{"compound": "VFeGa", "system": "(110) surface slab, t ≈ 10 Å, outermost Ga atoms replaced with Al", "method": "DFT-r2SCAN", "remark": "doubtful", "DOS within ~0.2 eV of E_F [states/eV per atom]": 0.689, "degree of spin polarisation around E_F [%]": 7.37, "maximum site-projected spin moment [Bohr magnetons]": 2.250}
{"compound": "Ta4Ir (110)", "space_group": "I4/m, No. 87", "system": "10.1 Å slab", "method": "DFT-PBEsol", "DOS within ~0.2 eV of E_F [states/eV per atom]": 1.093}
{"compound": "α-NaHg (001)", "system": "7.7 Å slab", "method": "DFT (LDA)", "DOS within ~0.2 eV of E_F [states/eV per atom]": 0.351}
{"compound": "Fe2Ni3Cu (101)", "space_group": "P4/mmm, No. 123", "system": "12.1 Å slab", "method": "DFT-r2SCAN", "DOS within ~0.2 eV of E_F [states/eV per atom]": 0.679, "degree of spin polarisation around E_F [%]": -53.57, "maximum site-projected spin moment [Bohr magnetons]": 3.166}